Cd2SSe (P3m1), Te substituting for Se (site 1 of 3), 1 in 9 / TPSS (remark: doubtful: it includes the strain energy of another functional's geometry) / substitution energy 0.55 eV
BiSbSe₃, Ti atom occupying a Bi lattice site in a sheet, on 1 of 4 sublattice sites / LAK / net spin moment of the cell 1 μB / largest spin moment on one atom 0.865 μB
WTaO4 (P-421m), neutral O vacancy (next to 2 Ta and 1 W), 24-atom cell, from the pure elements / SCAN (remark: doubtful: it includes the strain energy of another functional's geometry) / formation energy 6.23 eV
cubic Cs₂MnHgF₆ (Fm-3m, no. 225) / DFT-PBE / volume 22.4 Å³/atom
tetragonal Cd₂ZnS₂Se (I-4m2, no. 119), (1 0 0) facet, film thickness 6.1 Å / PBE0@PBE / ionization potential 6.62 eV
trigonal RuCo₂ (P-3m1, no. 164) / AM05 / computed band gap 0.00 eV
monoclinic TaReS₄ (Pm, no. 6), 2D form, 3 ML / HSEsol (remark: doubtful) / electron affinity 4.49 eV
hexagonal MoN (P6₃/mmc, no. 194), O atom occupying a N lattice site, 25% O doping / DFT-PBEsol / density of states within about 0.4 eV of the Fermi level 0.590 states/eV per atom
orthorhombic ordered In₀.₅Ga₀.₅P (Pmn2₁, no. 31), (1 1 0) facet, film thickness 7.1 Å / DFT-r2SCAN / ionization potential 4.59 eV
HfZrTiN3 (P3m1), neutral Ti vacancy, 24-atom cell / DFT-PBE / density of states within about 0.4 eV of the Fermi level 0.304 states/eV per atom
LiGaO2 (P4/mmm), (110) surface, 4.2 Å film / RPBE+D3 (remark: doubtful: it includes the strain energy of another functional's geometry) / surface energy 0.51 J/m2
tetragonal ordered K₀.₈Na₀.₂Cl (I4/m, no. 87), (0 0 1) facet, film thickness 12.3 Å / PBE+D3 / ionization potential 6.25 eV